DFT results

formula; symmetry; functional; remark; result
tetragonal LaIrSiP; P4/nmm, #129; MACE-MPA-0 (machine-learned potential); -; "elastic stiffness coefficient c44 47.27 GPa; Poisson's ratio (Voigt–Reuss–Hill average) 0.256; polycrystalline longitudinal elastic wave velocity vl 4.846 km s⁻¹; transverse sound velocity vt of the polycrystalline aggregate 2.774 km s⁻¹; Debye temperature derived from elastic moduli 338.1 K"
tetragonal Y2AuCu; P4/mmm, #123; PET-MAD-S 1.6 (machine-learned potential); -; "elastic stiffness coefficient c44 33.66 GPa; Poisson's ratio (Voigt–Reuss–Hill average) 0.319; polycrystalline longitudinal elastic wave velocity vl 3.834 km s⁻¹; transverse sound velocity vt of the polycrystalline aggregate 1.977 km s⁻¹; Debye temperature derived from elastic moduli 234.8 K"
tetragonal LaMo2Si2N; I4/mmm, #139; SevenNet-l3i5 (machine-learned potential); doubtful: the cell is unstable against strain in DFT; "elastic stiffness coefficient c44 62.20 GPa; Poisson's ratio (Voigt–Reuss–Hill average) 0.398"
hexagonal TaIrNi; P63/mmc, #194; PET-OMat-S (machine-learned potential); -; "elastic stiffness coefficient c44 67.94 GPa; Poisson's ratio (Voigt–Reuss–Hill average) 0.357; polycrystalline longitudinal elastic wave velocity vl 4.726 km s⁻¹; transverse sound velocity vt of the polycrystalline aggregate 2.229 km s⁻¹; Debye temperature derived from elastic moduli 307.8 K"
RbScO2; I-42d; MACE-MPA-0 (machine-learned potential); -; "elastic stiffness coefficient c44 22.24 GPa; Poisson's ratio (Voigt–Reuss–Hill average) 0.358; polycrystalline longitudinal elastic wave velocity vl 4.560 km s⁻¹; transverse sound velocity vt of the polycrystalline aggregate 2.145 km s⁻¹; Debye temperature derived from elastic moduli 266.1 K"
ScMnRhPt; F-43m; HISS; -; "elastic stiffness coefficient c44 98.39 GPa; maximum spin magnetic moment on a single atom 4.411 μ_B; Poisson's ratio (Voigt–Reuss–Hill average) 0.335"
rhombohedral LiIrAs2O6; R3, #146; DFT-PBEsol; -; "elastic stiffness coefficient c44 21.81 GPa; ω_max(Γ) of the simulation cell 636.8 1/cm; Poisson's ratio (Voigt–Reuss–Hill average) 0.143; polycrystalline longitudinal elastic wave velocity vl 3.671 km s⁻¹; transverse sound velocity vt of the polycrystalline aggregate 2.370 km s⁻¹; Debye temperature derived from elastic moduli 339.6 K"
cubic Zr2RuPd; Fm-3m, #225; DFT-HSE06; -; "elastic stiffness coefficient c44 53.69 GPa; Poisson's ratio (Voigt–Reuss–Hill average) 0.395; polycrystalline longitudinal elastic wave velocity vl 4.950 km s⁻¹; transverse sound velocity vt of the polycrystalline aggregate 2.064 km s⁻¹; Debye temperature derived from elastic moduli 266.0 K"
Ta5Nb2; R-3m; PET-OMAD-S (machine-learned potential); -; "elastic stiffness coefficient c44 20.63 GPa; Poisson's ratio (Voigt–Reuss–Hill average) 0.439; polycrystalline longitudinal elastic wave velocity vl 3.641 km s⁻¹; transverse sound velocity vt of the polycrystalline aggregate 1.200 km s⁻¹; Debye temperature derived from elastic moduli 156.2 K"
trigonal Sr2MnI6; P-31m, #162; rVV10; -; "elastic stiffness coefficient c44 4.59 GPa; maximum spin magnetic moment on a single atom 4.551 μ_B; Poisson's ratio (Voigt–Reuss–Hill average) 0.309"
Rb5LiSOTe; P4mm; SevenNet-l3i5 (machine-learned potential); -; "elastic stiffness coefficient c44 2.50 GPa; Poisson's ratio (Voigt–Reuss–Hill average) 0.368; polycrystalline longitudinal elastic wave velocity vl 2.754 km s⁻¹; transverse sound velocity vt of the polycrystalline aggregate 1.257 km s⁻¹; Debye temperature derived from elastic moduli 123.0 K"
CaNi3Al2; P6/mmm; PET-OMat-S (machine-learned potential); -; "elastic stiffness coefficient c44 66.91 GPa; Poisson's ratio (Voigt–Reuss–Hill average) 0.252; polycrystalline longitudinal elastic wave velocity vl 6.200 km s⁻¹; transverse sound velocity vt of the polycrystalline aggregate 3.572 km s⁻¹; Debye temperature derived from elastic moduli 477.3 K"